First-principles data

| compound | system | theory | remark | result |
|---|---|---|---|---|
| gaseous Ti(SH)⁻ | triplet, anion of: (sulfanyl)titanium | PBE0-D3(BJ)//ωB97X-D3(BJ) | the singlet is spin-contaminated, so the true gap is probably about twice this | electronic energy of the singlet relative to the triplet 0.45 eV |
| gaseous Os(OH)4 | name: tetrahydroxoosmium | B2GP-PLYP-D3(BJ)//ωB97X-D3(BJ) | a ground state's spin is unsure | electronic energy of the singlet relative to the triplet 0.00 eV; electronic energy of the quintet relative to the triplet 0.14 eV |
| gaseous Mo(iPrCp)⁺ | triplet, rearranged, cation of: (isopropylcyclopentadienyl)molybdenum | B2GP-PLYP-D3(BJ)//ωB97X-D3(BJ) | the singlet is spin-contaminated, so the true gap is probably about twice this | electronic energy of the singlet relative to the triplet 0.35 eV |
| gaseous NbOCl | name: chlorooxoniobium | B2GP-PLYP-D3(BJ)//ωB97X-D3(BJ) | the singlet is spin-contaminated, so the true gap is probably about twice this | electronic energy of the singlet relative to the triplet 0.27 eV |
| gaseous ReOCl | name: chlorooxorhenium | r2SCAN-D4//ωB97X-D3(BJ) | the singlet is spin-contaminated, so the true gap is probably about twice this | electronic energy of the singlet relative to the triplet 0.25 eV |
| gaseous MoBr5⁻ | triplet, anion of: molybdenum pentabromide | PBE0-D3(BJ)//ωB97X-D3(BJ) | the singlet is spin-contaminated, so the true gap is probably about twice this | electronic energy of the singlet relative to the triplet 0.36 eV |
| gaseous CrO2 | name: chromium dioxide | r2SCAN-D4//ωB97X-D3(BJ) | the singlet is spin-contaminated, so the true gap is probably about twice this | electronic energy of the singlet relative to the triplet 0.21 eV |
| gaseous SeS | name: selenium monosulfide | PBE0-D3(BJ)//ωB97X-D3(BJ) | the singlet is spin-contaminated, so the true gap is probably about twice this | electronic energy of the singlet relative to the triplet 0.23 eV |
| gaseous Si(NEt2)⁻ | triplet, anion of: (diethylamido)silicon | ωB97M-V//ωB97X-D3(BJ) | the singlet is spin-contaminated, so the true gap may differ much; a ground state's spin is unsure; more diffuse functions might bind the anion more | electronic energy of the singlet relative to the triplet 0.02 eV |
| gaseous ZrMe(OMe) | name: methoxo(methyl)zirconium | B2GP-PLYP-D3(BJ)//ωB97X-D3(BJ) | the singlet is spin-contaminated, so the true gap may differ much; a ground state's spin is unsure | electronic energy of the singlet relative to the triplet 0.01 eV |
| gaseous Ni(NMe2)⁻ | triplet, anion of: (dimethylamido)nickel | r2SCAN-D4//ωB97X-D3(BJ) | the singlet is spin-contaminated, so the true gap is probably about twice this; a ground state's spin is unsure | electronic energy of the singlet relative to the triplet 0.26 eV |
| gaseous TeCl⁺ | triplet, cation of: tellurium monochloride | B2GP-PLYP-D3(BJ)//ωB97X-D3(BJ) | the singlet is spin-contaminated, so the true gap is probably about twice this | electronic energy of the singlet relative to the triplet 0.33 eV |
| gaseous RuH3⁺ | triplet, rearranged, cation of: ruthenium trihydride | r2SCAN-D4//ωB97X-D3(BJ) | the singlet is spin-contaminated, so the true gap is probably about twice this | electronic energy of the singlet relative to the triplet 0.26 eV |
| gaseous NiF(acac) | name: (acetylacetonato)fluoronickel | PBE0-D3(BJ)//ωB97X-D3(BJ) | the singlet is spin-contaminated, so the true gap may differ much | electronic energy of the singlet relative to the triplet 0.38 eV |
| gaseous MoCl3Br | name: bromotrichloromolybdenum | B2GP-PLYP-D3(BJ)//ωB97X-D3(BJ) | the singlet is spin-contaminated, so the true gap is probably about twice this | electronic energy of the singlet relative to the triplet 0.35 eV |
| gaseous PtCl4 | name: platinum tetrachloride | B2GP-PLYP-D3(BJ)//ωB97X-D3(BJ) | the singlet is spin-contaminated, so the true gap is probably about twice this | electronic energy of the singlet relative to the triplet 0.08 eV |
| gaseous WO(OMe)⁺ | triplet, cation of: methoxooxotungsten | ωB97M-V//ωB97X-D3(BJ) | the singlet is spin-contaminated, so the true gap may differ much; a ground state's spin is unsure | electronic energy of the singlet relative to the triplet 0.11 eV |
| gaseous MoCl(CO)3⁺ | triplet, cation of: tricarbonylchloromolybdenum | r2SCAN-D4//ωB97X-D3(BJ) | - | electronic energy of the singlet relative to the triplet 0.19 eV; electronic energy of the quintet relative to the triplet 0.62 eV |
| gaseous Ti(C5Me5)⁺ | triplet, cation of: (pentamethylcyclopentadienyl)titanium | ωB97M-V//ωB97X-D3(BJ) | the singlet is spin-contaminated, so the true gap is probably about twice this | electronic energy of the singlet relative to the triplet 0.36 eV |
| gaseous NiF(dmap) | name: (1-dimethylamino-2-propoxo)fluoronickel | PBE0-D3(BJ)//ωB97X-D3(BJ) | the singlet is spin-contaminated, so the true gap may differ much | electronic energy of the singlet relative to the triplet 0.40 eV |
| gaseous NbFCl2 | name: dichlorofluoroniobium | B2GP-PLYP-D3(BJ)//ωB97X-D3(BJ) | the singlet is spin-contaminated, so the true gap may differ much | electronic energy of the singlet relative to the triplet 0.21 eV |
| gaseous NbS⁺ | triplet, cation of: niobium monosulfide | ωB97M-V//ωB97X-D3(BJ) | the singlet is spin-contaminated, so the true gap is probably about twice this | electronic energy of the singlet relative to the triplet 0.37 eV |
| gaseous CrOCl⁺ | triplet, cation of: chlorooxochromium | B2GP-PLYP-D3(BJ)//ωB97X-D3(BJ) | the singlet is spin-contaminated, so the true gap is probably about twice this; a ground state's spin is unsure; spin-contaminated | electronic energy of the singlet relative to the triplet -0.48 eV |
| gaseous PbH⁻ | triplet, anion of: lead monohydride | r2SCAN-D4//ωB97X-D3(BJ) | the singlet is spin-contaminated, so the true gap is probably about twice this | electronic energy of the singlet relative to the triplet 0.21 eV |
| gaseous Zr(OH)2 | name: dihydroxozirconium | ωB97M-V//ωB97X-D3(BJ) | the singlet is spin-contaminated, so the true gap may differ much; a ground state's spin is unsure | electronic energy of the singlet relative to the triplet -0.05 eV |
| gaseous WCl5(AsH3)⁻ | triplet, anion of: (arsine)pentachlorotungsten | r2SCAN-D4//ωB97X-D3(BJ) | the singlet is spin-contaminated, so the true gap is probably about twice this | electronic energy of the singlet relative to the triplet 0.30 eV |
| gaseous HfCp2H⁻ | triplet, anion of: bis(cyclopentadienyl)hydridohafnium | PBE0-D3(BJ)//ωB97X-D3(BJ) | a ground state's spin is unsure; more diffuse functions might bind the anion more | electronic energy of the singlet relative to the triplet 0.13 eV |
| gaseous CrCp2 | name: bis(cyclopentadienyl)chromium | B2GP-PLYP-D3(BJ)//ωB97X-D3(BJ) | the singlet is spin-contaminated, so the true gap is probably about twice this | electronic energy of the singlet relative to the triplet 0.51 eV |
| gaseous MoCl4(OtBu)⁻ | triplet, anion of: (tert-butoxo)tetrachloromolybdenum | r2SCAN-D4//ωB97X-D3(BJ) | the singlet is spin-contaminated, so the true gap is probably about twice this | electronic energy of the singlet relative to the triplet 0.38 eV |
| gaseous RuH⁻ | triplet, anion of: ruthenium monohydride | ωB97M-V//ωB97X-D3(BJ) | the singlet is spin-contaminated, so the true gap is probably about twice this; spin-contaminated | electronic energy of the singlet relative to the triplet 0.50 eV |
| gaseous TaEt | name: ethyltantalum | r2SCAN-D4//ωB97X-D3(BJ) | the singlet is spin-contaminated, so the true gap is probably about twice this | electronic energy of the singlet relative to the triplet 0.03 eV |
| gaseous VOF2⁻ | triplet, anion of: difluorooxovanadium | r2SCAN-D4//ωB97X-D3(BJ) | the singlet is spin-contaminated, so the true gap may differ much | electronic energy of the singlet relative to the triplet 0.17 eV |